DFT results

We ran r2SCAN+rVV10 on an unsupported (110) thin film of polar orthorhombic HfO2 (space group Pmn21) with a thickness of 5 metal-atom layers (indexed with a = 3.4 Å, b = 5.1 Å, c = 3.8 Å, 2 × (O → 2 F) per 47 Å² surface cell on each side) (remark: not checked against measurements) and found that its surface stress along the 7.23 Å cell edge (tensile positive) is 1.54 N/m, its surface stress τ transverse to the 7.23 Å unit-cell edge (τ > 0 tensile) is 2.08 N/m and its unsigned shear surface stress along the cell's 7.23 Å side is 0.53 N/m.